When an O atom (in C2H5Cl2HfO2; bonded to C and Hf; accepting an H bond from O) of the adsorbed product of the step O-HfCl3* + glycol → O-HfCl2(OCH2CH2OH)* + HCl (earlier: HfCl4 binds at O-H and loses Cl as HCl) on OH-terminated α-cristobalite SiO₂(101) bearing 4.9 single Si–OH groups per square nanometer (at a coverage of 0.61/nm²) is calculated with r2SCAN ΔSCF on r2SCAN+rVV10 geometries (remark: not checked against measurements; the product may have lower forms), the core-level O 1s binding-energy shift (relative to O bonded to H and C in gaseous glycol, a mean over 2 such atoms) is -1.43 eV, the initial-state part of the O 1s shift (relative to O bonded to H and C in gaseous glycol, a mean over 2 such atoms) is 0.66 eV and the final-state (screening) part of the O 1s shift (relative to O bonded to H and C in gaseous glycol, a mean over 2 such atoms) is -2.09 eV.
When Nb(NH₂)₄⁻ formation through loss of neutral NH₂ in DEA to gaseous Nb(NH₂)₅ is calculated with CCSD(T)//ωB97X-D3(BJ) (remark: not checked against measurements; a ground state's spin is unsure), the thermochemical threshold energy at 0 K is 3.14 eV.